Simulation summary

crystal & system & method & remark & barrier for the wall to step through the defect (easier direction) [eV] & barrier for the wall to step through the defect (harder direction) [eV] & highest overall climb for the wall to pass the defect (easier direction) [eV] & highest overall climb for the wall to pass the defect (harder direction) [eV] \\
\hline
C in place of N at the 180° domain wall on (21-30) in wurtzite AlN & an IDB* with a kink every 2½ cells, whose step moves those kinks, charge -1, one defect per 82 Å² of wall & r²SCAN+rVV10 & not checked against measurements; uncorrected for its images' field, which can attract the wall & 0.876 & 0.876 & 1.094 & 1.108 \\
La in place of Hf at the 180° domain wall on (110) in polar orthorhombic (Pca21) Hf0.5Zr0.5O2 & with the tetragonal pattern reversed and the polar layers in register, cations ordered in planes that alternate along c, charge -1, defect at (0.5, 0.5, 0) of the non-polar parent's cell, one defect per 74 Å² of wall, wall moving with oxygen crossing the cation plane & PBEsol on r²SCAN+rVV10 geometries & not checked against measurements; depends on the cell's width; uncorrected for its images' field, which can attract the wall & 0.154 & 0.604 & 0.576 & 0.657 \\